Computed values

transition-state theory on rev-vdW-DF2//r2SCAN+rVV10 (no better than guessing on published processes) predicts that the initial uptake of AsH3 with no inhibitor on bare Si(100), with buckled dimers (p(2×2)) versus amorphous HfO2 with 6.7 OH per nm² (precursor at 10 Pa) (remark: this method missed its lab check on sticking probabilities; first steps on ideal surfaces, not a film's selectivity; one patch of a glass that a learned potential made; the limits are for a further step that takes 1 s or no time; this approach missed its lab check on selectivity; uptake on HfO2 may be too low) has a lower limit of log₁₀[r_uptake(bare Si)/r_uptake(HfO2)] at 400 °C of 4.2, a lower limit of log₁₀[r_uptake(bare Si)/r_uptake(HfO2)] at 500 °C of 2.0, a lower limit of log₁₀[r_uptake(bare Si)/r_uptake(HfO2)] at 600 °C of 0.3, an upper limit on the base-10 logarithm of the ratio of precursor uptake rates on bare silicon versus HfO2 at 400 °C of 16.7, an upper limit on the base-10 logarithm of the ratio of precursor uptake rates on bare silicon versus HfO2 at 500 °C of 14.8 and an upper limit on the base-10 logarithm of the ratio of precursor uptake rates on bare silicon versus HfO2 at 600 °C of 13.3.